With RPBE on rescaled r2SCAN geometries, we obtain for one I atom captured by the Al monovacancy in AlOs in Pm3̄m (remark: not checked against measurements; the lowest interstitial has a host atom off its site, which may take a high barrier to reach; the small cell strains the interstitial, raising its energy; the lone vacancy reconstructs, with one Os atom moved from its own site to a site of Al) a log₁₀(N_vac/N_host) for a trapped I fraction of 0.5 at T = 100 °C of -107.0, a log₁₀(N_vac/N_host) for a trapped I fraction of 0.5 at T = 400 °C of -58.6 and a log₁₀(N_vac/N_host) for a trapped I fraction of 0.5 at T = 800 °C of -36.1. Calculations on one I atom captured by the Al monovacancy in AlTiN₂ in I4₁/amd with PBEsol on rescaled r2SCAN geometries (remark: not checked against measurements; the small cell strains the interstitial, raising its energy; the lone vacancy reconstructs, with one Ti atom moved from its own site to a site of Al) yield a log₁₀(N_vac/N_host) for a trapped I fraction of 0.5 at T = 100 °C of -61.9, a log₁₀(N_vac/N_host) for a trapped I fraction of 0.5 at T = 400 °C of -34.3 and a log₁₀(N_vac/N_host) for a trapped I fraction of 0.5 at T = 800 °C of -21.4.